Calculated properties

When the 10 O atoms (those within 4 Å of the defect) at an O vacancy (charge 0; the missing O was bonded to 2 In and 2 Zn; nearest metals In at 1.8 Å, In at 2.2 Å, Zn at 2.5 Å and Zn at 2.6 Å) in low-density a-InGaZnO4 model with ρ = 5.24 g·cm⁻³ is calculated with r²SCAN (remark: not checked against measurements; a learned potential made the glass), the initial-state ⟨E_B(defect) − E_B(no defect)⟩ for the O 1s level of the same atoms is -0.18 eV.